DFT results

| Compound | System | Method | Remark | Result |
|---|---|---|---|---|
| bare (100) face of TiN | reaction [C5H7O2]* + Ru(C6H6)(chd) → [C5H7O2]Ru(C6H6)* + chd (Ru(C6H6)(chd) = (benzene)(1,3-cyclohexadiene)ruthenium) at a full inhibitor layer of acetylacetone (enol) (bound by Hacac → C5H7O2* + ½ H2; 3.4 per nm²), less one molecule per cell,, lateral cell area: 1.78 nm² | rev-vdW-DF2//r²SCAN+rVV10 | not checked against measurements; a higher saddle may lie on the way; from a constrained structure, not a true saddle | TS energy relative to separated reactants 2.70 eV |
| clean Cu(111) | tetrakis(tert-butoxo)hafnium adsorbed on a full inhibitor layer of ethanol (bound by EtOH → C2H5O* + ½ H2; 4.7 per nm²), less one molecule per cell,, lateral cell area: 1.48 nm² | transition-state theory on r²SCAN+rVV10 | not checked against measurements; with estimated vibrations | Arrhenius desorption activation energy of the intact molecule at 250 °C 0.86 eV; log10 of the attempt frequency for molecular desorption in s⁻¹ at 250 °C 20.8; log10 of the first-order rate constant for molecular desorption in s⁻¹ at 150 °C 10.6; log10 of the first-order rate constant for molecular desorption in s⁻¹ at 250 °C 12.6 |